Simulation summary

r2SCAN+rVV10 predicts that Ta0.78Bi0.22O2.28 glass (remark: a learned potential made the glass) has a density of 7.891 g/cm³, a Young's modulus of 82.440 GPa, a mean coordination of the cations of 5.667, a mean bond length of 2.038 Å and a formation energy of -2.753 eV/atom. r2SCAN+rVV10 gives HfO2-SiO2-Al2O3 glass (41.8 mol% SiO2 and 13 mol% Al2O3, balance HfO2) (remark: a learned potential made the glass) a density of 5.45 g/cm³. r2SCAN+rVV10 predicts that ZrO2-Y2O3-TiO2 glass (22.3 mol% TiO2 and 11.7 mol% Y2O3, balance ZrO2) (remark: a learned potential made the glass) has a density of 5.21 g/cm³. r2SCAN+rVV10 predicts that In0.68Zn0.2Sn0.12O1.46 glass (remark: a learned potential made the glass) has a density of 6.684 g/cm³, a Young's modulus of 106.754 GPa, a mean coordination of the cations of 5.409, a mean bond length of 2.123 Å and a formation energy of -1.736 eV/atom. r2SCAN+rVV10 gives Al2O3-SiO2-ZrO2 glass (33.3 mol% Al2O3 and 16 mol% ZrO2, balance SiO2) (remark: a learned potential made the glass) a density of 3.02 g/cm³. r2SCAN+rVV10 gives As17S12Se58Te13 glass (remark: a learned potential made the glass) a density of 4.346 g/cm³, a Young's modulus of 14.158 GPa, a mean coordination of 2.200, a mean bond length of 2.419 Å and a formation energy of 0.046 eV/atom. r2SCAN+rVV10 gives amorphous Sn58Ga22Al20 oxide (remark: a learned potential made the glass) a density of 5.81 g/cm³. r2SCAN predicts that glassy Cu54Fe12Ti34 (remark: a learned potential made the glass) has a density of 7.059 g/cm³, a mean coordination of 12.25, a mean bond length of 2.669 Å and a formation energy of 0.022 eV/atom.